Calculations on an O atom (bonded to 1 Ga and 2 Zn; to 1 In, 1 Ga and 2 Zn without the defect; 2.60 Å from the defect) at an O vacancy holding one H (charge +1; as H on metal; the missing O was bonded to 1 In, 1 Ga and 2 Zn; nearest metals Ga at 1.9 Å, Zn at 2.4 Å, Zn at 2.5 Å, In at 2.8 Å and Ga at 3.3 Å) in amorphous InGaZnO4 cooled from the melt at 270 K/ps with LAK on r2SCAN geometries (remark: such values missed their lab check; a learned potential made the glass) yield an oxygen-17 quadrupolar coupling C_Q of 2.42 MHz.
With DFT-r2SCAN, we obtain for an O atom (bonded to 1 In and 2 Zn; to 2 In and 2 Zn without the defect; 2.81 Å from the defect) at interstitial H (charge -1; as a hydroxyl; nearest metals Zn at 2.4 Å, Zn at 2.5 Å, In at 2.5 Å, In at 2.9 Å and In at 3.3 Å) in a-InGaZnO (In:Ga:Zn = 5:1:3) (remark: such values missed their lab check; a learned potential made the glass; it may ionize in a larger cell; metals trap two of the electrons, and in HSE06 such forms are almost never as stable as charge +1; includes a lasting rearrangement of the glass) an oxygen-17 quadrupolar coupling C_Q of -3.19 MHz and a η (EFG) of 0.88.
With HSE06 on r2SCAN geometries, we obtain for an O atom (bonded to 4 In at 2.10 to 2.37 Å) in a-InGaZnO (In:Ga:Zn = 3:1:1) (pristine, quenched model 3) (remark: such values missed their lab check; a learned potential made the glass) an oxygen-17 quadrupolar coupling C_Q of 2.00 MHz.
Calculations on an O atom (bonded to 2 In and 1 Ga; 2.44 Å from the defect) at an O vacancy holding two H (charge 0; as two H on metals; the missing O was bonded to 2 In, 1 Ga and 1 Zn; nearest metals Ga at 2.0 Å, In at 2.4 Å, Zn at 2.4 Å, In at 2.5 Å and In at 3.2 Å) in a-InGaZnO (In:Ga:Zn = 4:1:1) with HSE06 on r2SCAN geometries (remark: such values missed their lab check; a learned potential made the glass) yield an oxygen-17 quadrupolar coupling C_Q of 6.14 MHz.
With LAK on r2SCAN geometries, we obtain for an O atom (bonded to 2 In and 2 Zn at 1.96 to 2.52 Å) in a-In-Zn-O (cation ratio In:Zn = 2:1) (pristine, quenched model 2) (remark: such values missed their lab check; a learned potential made the glass) an oxygen-17 quadrupolar coupling C_Q of 2.56 MHz.
With HSE06 on r2SCAN geometries, we obtain for an O atom (bonded to 3 Ga; 3.35 Å from the defect) at an O vacancy (charge 0; the missing O was bonded to 2 In, 1 Ga and 1 Zn; nearest metals Ga at 1.7 Å, In at 2.0 Å, In at 2.2 Å, Zn at 2.2 Å and Zn at 3.1 Å) in a-InGaZnO (In:Ga:Zn = 2:1:1) (remark: such values missed their lab check; a learned potential made the glass; it may ionize in a larger cell) an oxygen-17 quadrupolar coupling C_Q of 4.58 MHz.
With DFT-r2SCAN, we obtain for an O atom (bonded to 3 In and 1 Ga at 2.04 to 2.22 Å) in a-InGaZnO (In:Ga:Zn = 3:1:2) (pristine, quenched model 3) (remark: such values missed their lab check; a learned potential made the glass) an oxygen-17 quadrupolar coupling C_Q of -2.26 MHz and a η (EFG) of 0.83.
Calculations on an O atom (bonded to 1 In, 1 Ga and 1 Zn; 2.83 Å from the defect) at interstitial H (charge -1; as a hydroxyl; nearest metals Ga at 2.5 Å, Zn at 2.8 Å, In at 2.9 Å, Ga at 3.0 Å and Zn at 3.3 Å) in a-InGaZnO (In:Ga:Zn = 1:1:2) with HSE06 on r2SCAN geometries (remark: such values missed their lab check; a learned potential made the glass; metals trap two of the electrons, and in HSE06 such forms are almost never as stable as charge +1; includes a lasting rearrangement of the glass) yield an oxygen-17 quadrupolar coupling C_Q of 5.19 MHz.
With DFT-r2SCAN, we obtain for an O atom (bonded to 2 In, 2 Ga and 1 Zn at 1.83 to 2.57 Å) in a-InGaZnO (In:Ga:Zn = 4:2:3) (pristine, quenched model 5) (remark: such values missed their lab check; a learned potential made the glass) an oxygen-17 quadrupolar coupling C_Q of -2.49 MHz and a η (EFG) of 0.55.
With DFT-r2SCAN, we obtain for an O atom (bonded to 4 In; 3.73 Å from the defect) at an O vacancy holding two H (charge 0; as two H on metals; the missing O was bonded to 4 In; nearest metals In at 2.0 Å, In at 2.2 Å, In at 2.3 Å, In at 2.6 Å and In at 3.7 Å) in am-In2O3 (remark: such values missed their lab check; a learned potential made the glass) an oxygen-17 quadrupolar coupling C_Q of -2.96 MHz and a η (EFG) of 0.50.
With HSE06 on r2SCAN geometries, we obtain for an O atom (bonded to 1 In and 3 Zn at 1.94 to 2.17 Å) in a-In-Zn-O (cation ratio In:Zn = 1:2) (pristine, quenched model 2) (remark: such values missed their lab check; a learned potential made the glass) an oxygen-17 quadrupolar coupling C_Q of 1.61 MHz.
With HSE06 on r2SCAN geometries, we obtain for an O atom (bonded to 1 In and 2 Zn; 3.48 Å from the defect) at an O vacancy (charge 0; the missing O was bonded to 1 In, 1 Ga and 1 Zn; nearest metals Ga at 1.4 Å, In at 1.8 Å, Zn at 2.5 Å, In at 3.5 Å and In at 3.5 Å) in a-InGaZnO (In:Ga:Zn = 1:1:4) (remark: such values missed their lab check; a learned potential made the glass) an oxygen-17 quadrupolar coupling C_Q of 4.25 MHz.